Experimentally, Mg0.5Zn0.5O (alloy) has a band gap of 4.5 eV (film). Within M06-SX, trigonal MgZnO$_{2}$ in No. 156 ((2+2) SL) is found to have a theoretical bandgap of 3.62 eV.
Within DFT (r2SCAN), hexagonal Ru$_{2}$BC in No. 187 ((2+2) SL) is found to have a theoretical bandgap of 0.00 eV.
In the lab, TaGe1.5Si0.5 (alloy) shows a band gap of 0 eV (metallic, no gap). Within DFT-PBEsol, Ta2SiGe3 in Amm2 is found to have a theoretical bandgap of 0.00 eV.
Sc2AsBi in R-3m was studied in hybrid DFT (HSE06), where its theoretical bandgap equals 0.00 eV.
rhombohedral Cu$_{2}$SiGeAs$_{2}$Te$_{2}$ in No. 160 ((2+2) SL) was studied in hybrid DFT (HSE06), where its theoretical bandgap equals 0.00 eV.
Within HISS, hexagonal Hf$_{2}$OsAl$_{3}$ in No. 194 is found to have a theoretical bandgap of 0.00 eV.
Within DFT (LDA), UCo2Ni2Sn in Imm2 (1 + 1 superlattice) is found to have a theoretical bandgap of 0.00 eV.
hexagonal Cu$_{2}$SnBi in No. 187 was studied in vdW-DF-cx, where its theoretical bandgap equals 0.00 eV.